With binary-encounter-Bethe (BEB) theory on G0W0 levels//ωB97X-D3(BJ), we obtain for gaseous TeCl(SMe) (name: chloro(methanethiolato)tellurium) (remark: not checked against measurements) a total electron-impact ionization cross section at 70 eV of 16.0 Å², a total electron-impact ionization cross section at 100 eV of 14.9 Å², a total electron-impact ionization cross section at 200 eV of 11.1 Å², a total electron-impact ionization cross section at 500 eV of 6.19 Å² and a total electron-impact ionization cross section at 1000 eV of 3.67 Å².
With RPBE//rev-vdW-DF2, we obtain for the reaction HCl* → Cl* + H* on Al/Co-terminated CoAl(110) precovered with 7.7 Cl per nm² (0.91 nm² cell) (remark: any barrier to entering the layer is left out; the saddle is mainly another motion than the bond's breaking) an energy of the transition state relative to the gas-phase reactant of 0.70 eV.
With HSE06 ΔSCF, we obtain for a Si atom (bonded to 2 Ge at 2.39 Å and 1 Si at 2.48 Å; 2.0 Å from the defect's centre; 4.9 Å into the Si0.5Ge0.5 from the interface) at a Si vacancy (charge 0; 3.5 Å into the Si0.5Ge0.5 from the interface) in a stack of commensurately grown Si0.5Ge0.5 on the (001) surface of silicon (remark: atoms' shifts narrowly missed their lab check; one small model of the interface; the frozen core made Si's shifts 12% too large in test molecules) a core-level Si 2p binding-energy shift (relative to the mean line inside the Si0.5Ge0.5 without the defect) of 0.14 eV.
With r2SCAN+rVV10, we obtain for a shorted capacitor of polar (Pca21) Hf0.5Zr0.5O2 (001) between Ti-ended TiN(111) electrodes (8 cation planes thick, ordered alloy, rock-salt TiN strained to fit the film, abrupt single-domain model, polarization counted from cubic fluorite, with Mo in place of the metal of the electrode's first plane at its top interface) (remark: not checked against measurements) a difference between the polarities in the two interfaces' mean electron barrier (polarized up minus down) of 0.59 eV, an energy difference between the polarities (polarized up minus down) of -1.09 J/m² and a voltage on the top electrode that makes both polarities equally stable (to first order) of 1.02 V.
With r²SCAN, we obtain for the hydrogen-zirconium pair (H_i–Zr_Si) in α-quartz SiO2 (spin magnetic moments of 0 and 1 μB in charge states +1 and 0, respectively) (remark: one charge is never the lowest (negative U); such barriers missed their lab check, and real ones can be far lower) a Marcus capture barrier (electron capture at charge +1) of 0.04 eV, a classical capture barrier from the configuration-coordinate curves (hole capture at charge 0) of 1.86 eV and a Marcus capture barrier (hole capture at charge 0) of 1.84 eV.
With HSE06 on r2SCAN geometries, we obtain for S on As's site at the Al core of the 30° Shockley partial in AlAs (F-43m) (Burgers vector 1/6⟨112⟩, line along ⟨110⟩, glide plane (111), core structure: glide set, with its core atoms paired along the line, one defect per 16.1 Å of line) (remark: not checked against measurements) a most stable charge state (at the core, Fermi level at mid-gap) of 1 e and a most stable charge state (in the bulk, Fermi level at mid-gap) of 1 e.
With RPBE, we obtain for Cr at the Σ9 (221)[1-10] symmetric tilt grain boundary in bcc Mo (one solute atom per 0.89 nm²) (remark: the same calculation in r2SCAN missed its lab check) a segregation energy from a substitutional site in bulk Mo (negative if bound) (most stable site) of -0.82 eV.
Calculations on the reaction 1/2 I2(g) → I(surface) on I adsorbed on clean Ir(100), coverage 0.9 nm⁻² (A = 1.18 nm² per surface cell) with RPBE//r2SCAN+rVV10 (remark: r2SCAN+rVV10 missed its lab check) yield a mean reaction energy (from zero up to this coverage) of -1.80 eV.